| crystal | system | theory | remark | energy relative to AbBcA BaCcB stacking [meV per unit cell] | interlayer spacing between the facing atomic planes [Å] |
|---|---|---|---|---|---|
| bilayer of α-In2Se3-type In2S3 (fourfold side up) on α-In2Se3-type In2S3 (fourfold side down) midway between AbBcA BaCcB and AbBcA CbAaC stacking | with +4% biaxial strain applied, stacking notation starts at the bottom, capitals mark anions | rev-vdW-DF2 | not checked against measurements | 30.73 | 2.951 |